Simulation summary

| Formula | Space group | Method | Result |
|---|---|---|---|
| Cu2ZrSe2S | C2/m, No. 12 | r2SCAN | calculated minimum direct band gap 0.84 eV |
| Hf2Pd3Cu2 | C2/m, No. 12 | r2SCAN | elastic stiffness constant C44 102 GPa; elastic stiffness constant C55 63.6 GPa; elastic stiffness constant C66 84.7 GPa; elastic stiffness constant C15 -14.9 GPa; elastic stiffness constant C25 -2.4 GPa; elastic stiffness constant C35 16.1 GPa |